formula, system, theory, result
bimolecular gas-phase abstraction step GeH3 + HfCl4 → GeH3Cl + HfCl3, -, ωB97X-D3(BJ), Hf-Cl distance (reacting bond in the first reactant) 2.31 Å; Hf-Cl Mayer bond order (reacting bond in the first reactant) 1.17; Hirshfeld charge on the Hf in the first reactant 0.66 e
"post-reactive complex for HfCl4 + Ga(CH3)3 → Hf(CH3)Cl3 + Ga(CH3)2Cl (ligand exchange, gas phase)", 2S+1 = 1, ωB97X-D3(BJ), Hf-Cl distance (bond that the reaction breaks) 2.55 Å; Hf-Cl Mayer bond order (bond that the reaction breaks) 0.60; Ga-C distance (bond that the reaction breaks) 4.32 Å; Ga-C Mayer bond order (bond that the reaction breaks) 0.00; Hf-C distance (bond that the reaction forms) 2.17 Å; Hf-C Mayer bond order (bond that the reaction forms) 1.15
encounter complex for gas-phase conversion of HfH2Cl2 and AlH3 into HfH3Cl and AlH2Cl by ligand exchange, 2S+1 = 1, ωB97X-D3(BJ), Hf-Cl distance (bond that the reaction breaks) 2.34 Å; Hf-Cl Mayer bond order (bond that the reaction breaks) 1.14; Al-H distance (bond that the reaction breaks) 1.70 Å; Al-H Mayer bond order (bond that the reaction breaks) 0.54; Hf-H distance (bond that the reaction forms) 2.04 Å; Hf-H Mayer bond order (bond that the reaction forms) 0.42